Computed values

According to SevenNet-0 (machine-learned potential), AlPAs2 (P-3m1) (remark: doubtful: it includes the strain energy of another functional's geometry) has a formation energy of -0.05 eV per atom.
At the TPSS level, Zr2MoN3 (Immm) (remark: doubtful: it includes the strain energy of another functional's geometry) shows a formation energy of -1.30 eV per atom.
According to r²SCAN, Ag2ClBr (P3m1) has a formation energy of -0.54 eV per atom.
According to SevenNet-l3i5+D3(BJ) (machine-learned potential), Ge3HfO8 (C2/m) has a formation energy of -2.13 eV per atom.
According to PBE, La2O3 (P6/mmm) (started as P321) has a formation energy of -3.24 eV per atom. In the lab, La2O3 (A-type, P-3m1) shows a formation enthalpy of -1793.7 kJ/mol (298 K).
At the PET-OMAD-S (machine-learned potential) level, TaNbP2 (Pc) (Pc order with 38% unlike pairs) shows a formation energy of -1.07 eV per atom.
At the PBEsol level, AgCu3Ni2Sn2 (Pmm2) shows a formation energy of -0.02 eV per atom.
According to PBE, ZrC (P6_3/mmc) (started as NiAs type) has a formation energy of -0.38 eV per atom. Experimentally, ZrC (Fm-3m) has a formation enthalpy of -44.1 kcal/mol, or -0.956 eV/atom (298 K).
At the PBE+D3(BJ) level, TiMoS3Se (P3m1) shows a formation energy of -1.05 eV per atom.
According to PET-OMAD-S (machine-learned potential), TaVWN3 (Amm2) has a formation energy of -1.03 eV per atom.
According to r2SCAN+rVV10, RbKAl2F8 (Cmmm) has a formation energy of -3.69 eV per atom.
At the PBE level, CdMg5O6 (Cm) shows a formation energy of -2.46 eV per atom.